tetragonal AgBaFS (space group P4/nmm, tetragonal)
functional: r²SCAN
bulk modulus: 58 GPa

orthorhombic B6Re2Ta (space group Cmcm, orthorhombic)
functional: GGA-PBE
bulk modulus: 310 GPa

cubic GdMgRh2 (space group Fm-3m, cubic)
functional: GGA-PBE
bulk modulus: 108 GPa

cubic In5NaS4Se4 (space group F-43m, cubic)
functional: r2SCAN+rVV10
bulk modulus: 58 GPa

rhombohedral Mg7Tb (space group R-3m, rhombohedral), treated as non-magnetic
functional: GGA-PBE
bulk modulus: 36 GPa

tetragonal Cu4S4Ti (space group I-42m, tetragonal), treated as non-magnetic
functional: r²SCAN
bulk modulus: 84 GPa

orthorhombic CCoNb (space group Pnma, orthorhombic)
functional: r²SCAN
bulk modulus: 314 GPa

hexagonal Al3C3Ho (space group P6_3/mmc, hexagonal)
functional: GGA-PBE
bulk modulus: 160 GPa